Computed values

Formula, Space group, Case, Functional, Remark, Result
Ge2SnN4, Pm, -, HSE06@PBE, -, theoretical band gap 2.42 eV
hexagonal PrLaCl6, #174, -, LDA, -, largest spin moment on one atom 2.159 μB
PtCuAl4, P4/mmm, at 2.5 GPa, PBEsol, -, volume 16.4 Å³ per atom
orthorhombic AlGa3N4, #26, "under uniaxial strain of +3% in the [100] direction, other dimensions fixed", PBE, -, "energy relative to the unstrained cell 10.15 meV/atom; uniaxial stress, positive in tension 9.378 GPa"
monoclinic Al2GaScN4, #6, shear strain of +3.6% between the [001] and [010] directions, PW91, -, mean electron effective mass 0.31 electron masses
trigonal Ti2CrN3, #164, -, MACE-MPA-0 (machine-learned potential), -, lowest optical phonon at the zone centre (negative if imaginary) 152.0 cm⁻¹
tetragonal Ag2MgSiS4, #82, -, SevenNet-0 (machine-learned potential), without LO-TO splitting, highest zone-center phonon frequency 437 cm⁻¹
tetragonal ZnSn4Se5, #139, 1.5 GPa, PBEsol, -, lattice constant a 4.128 Å; lattice constant c 28.67 Å; density 6.356 g/cm³; mean distance to the nearest neighbour 2.735 Å; shortest distance from Se to its first shell of neighbours 2.550 Å; longest distance from Se to its first shell of neighbours 3.017 Å
VAlTe4, -, "two-dimensional (2D) nanosheet, biaxially strained in plane by +1.6%", PBE, -, net magnetic moment 0.18 μB per atom
trigonal Al2Ga4N3As3, #156, -, rev-vdW-DF2, -, density of states within about 0.4 eV of the Fermi level 0.081 states/eV per atom
chalcopyrite MgSiAs2, -, -, revPBE+D3, -, bulk modulus 63 GPa
CdZnTe2, P3m1, -, Stillinger-Weber (force field), -, volume 31.0 Å³ per atom